Computed values

Mg3Zn4S2Se5 (space group No. 160) by HSE12s -> calculated widest gap in the density of states around E_F 2.804 eV, calculated energy of the lowest unoccupied state relative to the highest occupied state 2.804 eV
RbAgC2 (space group P4/mmm), N substituting for C, 1 in 16 by GGA-PBEsol -> calculated widest gap in the density of states around E_F 2.177 eV, calculated energy of the lowest unoccupied state relative to the highest occupied state 0.000 eV